With DFT-PBEsol, we obtain for As3SbSeTe5 [P1] a cell length a of 4.059 Å, a unit-cell parameter b of 7.016 Å and a c lattice constant of 9.967 Å. With DFT-PBEsol, we obtain for Li4NF [I41/a] a cell length a of 4.832 Å, a c lattice constant of 9.838 Å, a crystal density of 1.757 g/cm^3, an average distance from each atom to its closest neighbor of 1.919 Å and a smallest interatomic separation of 1.901 Å. As measured, FePd3 (Pm-3m) has a = 3.852 Å (AuCu3 type, 296 K, ordered, about 12% Pd on Fe sites, neutron powder diffraction). With DFT-PBEsol, we obtain for L12 FePd3 [Pm-3m] a cell length a of 3.824 Å, a crystal density of 11.14 g/cm^3, an average distance from each atom to its closest neighbor of 2.704 Å and a smallest interatomic separation of 2.704 Å. Calculations on Ga substituting for Cd in CaCdO2 [P4/mmm] (under +3.6% of biaxial strain in the (001) plane, 1 in 8) with DFT-PBE yield a cell length a of 3.521 Å, a c lattice constant of 4.641 Å, a mean dopant–neighbour distance over the 6 closest atoms of 2.138 Å and a ΔV_atom/V_atom of -0.566 %. Calculations on Ba3Mo4O16Sr [P1] with DFT-r2SCAN yield a cell length a of 5.561 Å, a unit-cell parameter b of 7.418 Å and a c lattice constant of 10.81 Å. With DFT-PBE, we obtain for Cd substituting for Ga in CuAu-ordered InGaSb2 [P-4m2] (25% Cd) a cell length a of 4.576 Å, a c lattice constant of 6.454 Å, a mean dopant–neighbour distance over the 4 closest atoms of 2.799 Å and a ΔV_atom/V_atom of 1.718 %. Calculations on a C-on-N substitution (C_N) (site 2 of 4) in AlAs2Ga5N4 [P3m1] (site fraction 1/12) with DFT-r2SCAN yield a cell length a of 3.416 Å, a c lattice constant of 17.36 Å, a mean dopant–neighbour distance over the 4 closest atoms of 2.006 Å and a ΔV_atom/V_atom of -0.355 %. With DFT-PBE, we obtain for Mg substituting for Al (site 1 of 2) in InGaAl2N4 [Cm] (25% Mg) a cell length a of 12.15 Å, a unit-cell parameter b of 3.286 Å, a c lattice constant of 5.656 Å, a mean dopant–neighbour distance over the 4 closest atoms of 2.071 Å and a ΔV_atom/V_atom of 2.770 %. In experiments on SrTiO3 (perovskite, Pm-3m), the density is 5.12 g/cm³ (from unit-cell volume). With DFT-PBE, we obtain for strontium titanate [R3m] a cell length a of 5.581 Å, a c lattice constant of 6.859 Å, a crystal density of 4.939 g/cm^3, an average distance from each atom to its closest neighbor of 2.059 Å and an average bond length from Sr to its 12 closest atoms of 2.796 Å. Calculations on a Zn-on-Si substitution (Zn_Si) in vanadium disilicide [P3112] (site fraction 1/18) with DFT-r2SCAN yield a cell length a of 4.544 Å, a c lattice constant of 6.339 Å, a mean dopant–neighbour distance over the 10 closest atoms of 2.585 Å and a ΔV_atom/V_atom of 0.806 %. Calculations on L12 PtAu3 [Pm-3m] with DFT-PBEsol yield a cell length a of 4.036 Å. With DFT-r2SCAN, we obtain for C2Si [P3m1] a cell length a of 2.930 Å, a c lattice constant of 7.176 Å, a crystal density of 3.244 g/cm^3, an average distance from each atom to its closest neighbor of 1.720 Å and a smallest interatomic separation of 1.540 Å. Calculations on Ge5SiSn2 [Pm] with DFT-PBEsol yield a cell length a of 7.184 Å, a unit-cell parameter b of 4.131 Å, a c lattice constant of 13.58 Å, a crystal density of 5.180 g/cm^3, an average distance from each atom to its closest neighbor of 2.492 Å and a β angle of the conventional unit cell of 90.09 deg. Calculations on a Hg-on-Al substitution (Hg_Al) (next to 6 Al and 8 Ru) in Al3Ru2 [I4/mmm] (site fraction 1/15) with DFT-r2SCAN yield a cell length a of 3.106 Å, a c lattice constant of 14.33 Å, a mean dopant–neighbour distance over the 14 closest atoms of 2.853 Å and a ΔV_atom/V_atom of 2.302 %. With DFT-r2SCAN, we obtain for a Ga-on-Zn substitution (Ga_Zn) in VZn3 [Pm-3m] (site fraction 1/24) a cell length a of 3.782 Å, a mean dopant–neighbour distance over the 12 closest atoms of 2.682 Å and a ΔV_atom/V_atom of 0.090 %. With DFT-PBE, we obtain for a Ge-on-Mn substitution (Ge_Mn) in CaMn2O4 [Fddd] (site fraction 1/8) a cell length a of 7.072 Å, a unit-cell parameter b of 9.139 Å, a c lattice constant of 10.54 Å, a mean dopant–neighbour distance over the 4 closest atoms of 1.923 Å and a ΔV_atom/V_atom of 0.088 %. Calculations on a Ge-on-P substitution (Ge_P) (site 2 of 2) in Al4AsP3 [P-4m2] (doped at 1 in 12, biaxially strained by +1.5% in the (001) plane) with DFT-PBE yield a cell length a of 3.993 Å, a c lattice constant of 11.11 Å, a mean dopant–neighbour distance over the 4 closest atoms of 2.501 Å and a ΔV_atom/V_atom of 1.256 %. Calculations on In2Ga2SSe3 [Cm] with r2SCAN+D3(BJ) yield a cell length a of 16.52 Å, a unit-cell parameter b of 3.842 Å, a c lattice constant of 6.653 Å, a crystal density of 5.066 g/cm^3, an average distance from each atom to its closest neighbor of 2.508 Å and a β angle of the conventional unit cell of 97.77 deg. With PBE+D3(BJ), we obtain for MoS2Se2W [P3m1] a cell length a of 3.212 Å and a c lattice constant of 24.83 Å. Calculations on S2WZr [Pmm2] with DFT-PBE yield a cell length a of 3.301 Å, a unit-cell parameter b of 3.383 Å and a c lattice constant of 5.752 Å. With PBE+D3(BJ), we obtain for Se substituting for Te in MoReS3Te [P3m1] (1 in 4) a cell length a of 3.163 Å, a c lattice constant of 12.68 Å, a mean dopant–neighbour distance over the 3 closest atoms of 2.560 Å and a ΔV_atom/V_atom of -0.456 %. Calculations on TaTiSi2 [Cmmm] with DFT (LDA) yield a cell length a of 3.513 Å, a unit-cell parameter b of 4.453 Å, a c lattice constant of 7.452 Å, a crystal density of 8.118 g/cm^3, an average distance from each atom to its closest neighbor of 2.542 Å and a smallest interatomic separation of 2.523 Å. With DFT-PBEsol, we obtain for TaW2 [Fmmm] a cell length a of 3.179 Å, a unit-cell parameter b of 4.537 Å, a c lattice constant of 13.49 Å, a crystal density of 18.73 g/cm^3, an average distance from each atom to its closest neighbor of 2.725 Å and a smallest interatomic separation of 2.702 Å. With DFT-PBE, we obtain for a vanadium-on-Cr substitution in CrMo3N4 [P-3m1] (site fraction 1/4) a cell length a of 2.840 Å, a c lattice constant of 11.09 Å and a mean dopant–neighbour distance over the 6 closest atoms of 2.093 Å.